Mg₃BeSe₄ in I-42m by r2SCAN+rVV10 => bulk modulus B 57 GPa
Sc8O7N in R-3m by DFT-r2SCAN => shear modulus G 121 GPa, Young's modulus E 300 GPa